At the r2SCAN level, ordered In0.75Al0.25Sb (P2/m, no. 10) (+3.6% shear deformation between [100] and [010]) shows a density of states within about 0.2 eV of the Fermi level of 0.587 states/eV per atom, an energy relative to the unstrained cell of 2.570 meV/atom and a shear stress of 0.824 GPa.
According to HSE06, Pt3AlNi4 (Pmm2) (remark: doubtful) has a formation energy of -0.47 eV per atom.
According to PBEsol, Co4AuGa5 (P4/mmm) has a net magnetic moment of 0.00 μB per atom.
At the LDA level, LiICl2 (P63/mmc) (at 2 GPa) shows a theoretical band gap of 0.00 eV.